Calculations on the reaction Ir* + Hhfac(g) → Ir(hfac)* + 0.5 H2(g) at the added Ir atom (originally bonded to 3 Ir) on (111) surface of iridium with one adatom (cell area 1.59 nm²) with rev-vdW-DF2//r2SCAN+rVV10 (remark: not checked against measurements; its electronic state is in doubt) yield a reaction energy of the ligand's uptake of -1.72 eV.
Calculations on CH3CCH2 adsorbed on Ni-terminated δ-Ni2Si(100) (axes b < a < c) with r2SCAN+rVV10//rev-vdW-DF2 (remark: the same calculation in rev-vdW-DF2 missed its lab check) yield a formation energy (against CH4(g) and H2(g)) of 2.52 eV.
Calculations on TiCp2Me2 adsorbed on hydroxylated α-Al2O3(0001), with 15.3 bridging OH per nm² (coverage 0.73 per nm², intact) with ωB97M-V//r2SCAN+rVV10 (remark: not checked against measurements) yield an adsorption energy (negative if bound) of -0.94 eV.
Calculations on gallium substituting for carbon in 4H-carborundum (No. 186) (4H structure, defect on C_h with net charge +1 and 2 unpaired electrons, carrier scattering not included, mean over crystal directions) with PBEsol (partly with r2SCAN force constants) + T-matrix and Boltzmann transport (remark: the same calculation in r2SCAN missed its lab check on dopants that give free carriers; the defect's scattering is probably a little low; leaves out scattering by the defect's spin or reorientation; from a small supercell, whose images affect the defect strongly; sensitive to a small gap between the defect's levels) yield a lattice thermal conductivity at 300 K (1e17 defects/cm³) of 419 W/(m K), a lattice thermal conductivity at 300 K (1e18 defects/cm³) of 380 W/(m K), a lattice thermal conductivity at 300 K (1e19 defects/cm³) of 267 W/(m K) and a lattice thermal conductivity at 300 K (1e20 defects/cm³) of 124 W/(m K).
With PBEsol ΔSCF on r2SCAN geometries, we obtain for an oxygen self-interstitial paired with germanium substituting for gallium in monoclinic gallium sesquioxide (charge -1, on the Ga site with 4 O at 1.84 to 1.87 Å, atom: Ga with 5 O at 1.87 to 1.95 Å, 1.9 Å from the defect) (remark: such values missed their lab check, which had only other elements) a core-level Ga 2p binding-energy shift (relative to the same site in the perfect crystal) of -0.76 eV and a core-level Ga 2p binding-energy shift (relative to the mean over Ga's sites in the perfect crystal) of -0.69 eV.
Calculations on the gas-phase dissociative ionization e⁻ + InMe2(OMe) → InMe2 + OCH3⁺ (rearranged) + 2 e⁻ with CCSD(T)//ωB97X-D3(BJ) (remark: not checked against measurements) yield a thermochemical threshold energy at 0 K of 10.63 eV.
With r2SCAN+rVV10 on r2SCAN geometries, we obtain for an extra Cu atom in amorphous TeO2 (charge +1, Fermi level at mid-gap, mean over cells' lowest sites) (remark: not checked against measurements; a learned potential made the glass) a solution energy (against bulk Cu) of 0.33 eV and a solution energy (against a free Cu atom) of -3.81 eV.
With ωB97M-V/SMD//B3LYP-D4 with no outer waters, we obtain for [Mo(OH)₃(H₂O)₃](aq) (octahedral coordination, spin quartet) a Wiberg bond order from Mo to hydroxide of 0.60, a lowest Wiberg bond order from Mo to water of 0.24 and a highest Wiberg bond order from Mo to water of 0.25.
Calculations on the band of the antisymmetric Si-H stretch of SiH3 bonded to Si (4 modes per cell) at the reacting site after the step Si2H6(g) → SiH3* + SiH3* (at the two atoms of one dimer (bare Si and bare Si)) on Si(001)-(2×1) slab with the remaining surface sites passivated by hydrogen (simulation cell of 2.4 nm²) with r2SCAN+rVV10 (remark: not checked against measurements; this method's intensities are noisy on Si and Ge, and weak ones by twofold or more; the product may have lower forms) yield an infrared intensity (per cell, field normal to the surface) of 11 km/mol.
Calculations on perovskite-type SrTiO₃ with 1 Ti atom and 2 O atoms removed from a cell of 4 formula units (zero-stress geometry in P1, lowest-energy atomic arrangement found, axes chosen so that apc ≤ bpc ≤ cpc) with r2SCAN+rVV10 (remark: not checked against measurements) yield a lattice constant a of 3.824 Å, a lattice constant b of 3.866 Å, a lattice constant c of 4.044 Å, a volume per formula unit of 59.66 Å³, a mean bond angle at the anions that join octahedra of 166.6 degrees and a largest deviation of a cell angle from 90° of 3.8 degrees.
Calculations on one added water molecule (whole or as two hydroxyls) in amorphous In-Ga-Zn oxide (In:Ga:Zn = 2:1:2) (at a site beside a void where it rests at charge 0 as two hydroxyls, with O bonded to In at 2.19 Å, Zn at 2.24 Å, In at 2.28 Å, and O bonded to Zn at 2.07 Å, Zn at 2.15 Å, In at 2.23 Å, Fermi level at the conduction band minimum, against water vapour) with HISS (remark: a learned potential made the glass; not checked against measurements, and a related check on crystals missed; without dispersion; one site in one model) yield a formation energy (charge 0) of -0.59 eV.
Calculations on the reaction Hf(NEtMe)4 → Hf(NEtMe)3* + NEtMe* (Hf(NEtMe)4 = tetrakis(ethylmethylamido)hafnium) on clean (100) surface of copper (supercell area of 1.01 nm²) with rev-vdW-DF2//r2SCAN+rVV10 (remark: r2SCAN+rVV10 missed its lab check on barriers; crowded by its periodic images) yield an activation barrier (from the adsorbed state) of 0.53 eV and a transition-state energy (relative to the separated reactants) of -1.03 eV.
Calculations on the sublimation Cu2(C10H21N2)2(s) → Cu2(C10H21N2)2(g) (C10H21N2 has SMILES CCC(C)N=C(C)[N-]C(C)CC) (C2/c molecular crystal, primitive cell of 2 formula units, disorder represented by an ordered model) with rev-vdW-DF2 (remark: this method missed its lab check on differences between like compounds; the crystal's structure is less sure, from a coarse mesh) yield a change in zero-point energy on sublimation of -0.5 kJ/mol.
Calculations on SiClF3 adsorbed on Co/Si-terminated CoSi(100) with r2SCAN+rVV10//rev-vdW-DF2 (remark: the same calculation in rev-vdW-DF2 missed its lab check; the slab's lower magnetic state isn't used) yield an adsorption energy (negative if bound) of -0.54 eV and a formation energy (against HF(g), SiH4(g), HCl(g) and H2(g)) of -5.51 eV.
Calculations on a regular Si-Si bond with added NH near the interface of SiO2 on Si(001) (model 3) (1.6 Å deep in Si, measured from interface 1) with HSE06 hybrid DFT (remark: one site in one model; a lower structure may be missing; not checked against measurements) yield a passivation reaction energy (negative if exothermic) exchanging atoms with N2 molecules and H2 molecules (Fermi level at mid-gap of Si) of -1.21 eV and a passivation reaction energy (negative if exothermic) from NH3, releasing H2 (Fermi level at mid-gap of Si) of -0.10 eV.
Calculations on a freestanding (100)-oriented HfO₂ thin film 6 cation layers thick, cut from the ferroelectric orthorhombic Pca2_1 phase (polar axis c, 1×2 cell, bare, doped with 2 N for O and 1 O vacancy per 51 Å² cell, dopants in the outermost cation layer) with r2SCAN+rVV10 (remark: not checked against measurements; the doped film is only metastable) yield a solution energy (taking up NH3 and giving off H2O) of 2.992 eV per N and a change on doping in the vacuum-level step (face near the dopants minus far face) of -0.26 eV.
Calculations on the band of the antisymmetric N-H stretch of weakly hydrogen-bonded NH2 bonded to Ga (6 modes per cell) on GaN(101̄0) passivated with one NH₂ group on every outermost Ga and one H atom on every outermost N (simulation cell of 1.0 nm²) with r2SCAN+rVV10 (remark: rough for a hydrogen-bonded group) yield an anharmonic wavenumber (Morse estimate) of 3351 cm-1.
With B2GP-PLYP-D3(BJ)//ωB97X-D3(BJ), we obtain for the gas-phase dissociative electron attachment e⁻ + MoCl5(NCO) → MoCl4(NCO)⁻ + Cl (remark: not checked against measurements) a thermochemical threshold energy at 0 K of -2.25 eV.
Calculations on an O atom (bonded to 3 Ga; 3.17 Å from the defect) at interstitial H (charge -1; as a hydroxyl; nearest metals Ga at 2.4 Å, Zn at 2.4 Å, Ga at 2.7 Å, Ga at 2.8 Å and Ga at 2.8 Å) in a-Ga-Zn-O (cation ratio Ga:Zn = 1:1) with r2SCAN meta-GGA (remark: such values missed their lab check; a learned potential made the glass; metals trap two of the electrons, and in HSE06 such forms are almost never as stable as charge +1; includes a lasting rearrangement of the glass) yield a quadrupole coupling C_Q of ¹⁷O of 5.10 MHz and a field-gradient asymmetry η of 0.39.
Calculations on the gas-phase reaction GaCl3(NCMe) → GaCl3 + MeCN (NCMe: acetonitrile) with PBE0-D3(BJ) yield a Ga-N distance to the leaving ligand in the reactant of 2.064 Å, a total Wiberg-Mayer bond order to the leaving ligand of 0.42, a relaxed force constant of the bond that breaks of 92 N/m, a Bader charge on the leaving ligand in the reactant of 0.10 e and an electronic dissociation energy to unrelaxed fragments of 116 kJ/mol.
Calculations on the etch step (*O)2SiF2 + ClF3(g) → (*O)SiF3 + *OClF2 (ClF3 breaking the Si-O back bond; once the site has reacted with 1 HF) on fluorine-covered α-cristobalite SiO₂(101) at 4.9 F atoms/nm² (in-plane cell area of 1.63 nm²) with RPBE//r2SCAN+rVV10 (remark: not checked against measurements; other bonds change too) yield a reaction energy (from the separated reactants to the product) of 0.57 eV.
Calculations on a Zn atom (bonded to 4 O; 2.44 Å from the defect) at interstitial H (charge -1; as a hydroxyl; nearest metals Zn at 2.4 Å, In at 2.6 Å, In at 3.0 Å, Ga at 3.2 Å and Ga at 3.2 Å) in InGaZnO₄ (amorphous, low density, 5.24 g/cm³) with LAK on r2SCAN geometries (remark: such values missed their lab check; a learned potential made the glass; metals trap two of the electrons, and in HSE06 such forms are almost never as stable as charge +1; includes a lasting rearrangement of the glass) yield a quadrupole coupling C_Q of ⁶⁷Zn of -25.2 MHz.
Calculations on the transition state of the gas-phase oxidative addition Ir(Me-amd)(CO)2 + NH3 → IrH(Me-amd)(NH2)(CO)2 (singlet path; Me-amd: N,N'-dimethylacetamidinate) with ωB97X-D3(BJ) yield a magnitude of the imaginary frequency of 1361 cm-1 and a total Hirshfeld charge on the first reactant's atoms of 0.03 e.
Calculations on a Ga atom (neighbours O at 1.77, 1.82 and 1.83 Å; H at 1.67 Å; nearest metal Zn at 2.86 Å; 1.67 Å from the defect) at an O vacancy holding one H (charge -1; as H on metal; the missing O was bonded to 1 In, 1 Ga and 2 Zn; nearest metals Zn at 1.9 Å, Ga at 1.9 Å, In at 2.2 Å, Zn at 2.3 Å and Zn at 3.4 Å) in amorphous In-Ga-Zn oxide (In:Ga:Zn = 5:1:6) with HSE06 on r2SCAN geometries (remark: such values missed their lab check; a learned potential made the glass; it may ionize in a larger cell; metals trap two of the electrons, and in HSE06 such forms are almost never as stable as charge +1) yield a quadrupole coupling C_Q of ⁷¹Ga of 27.4 MHz and a field-gradient asymmetry η of 0.43.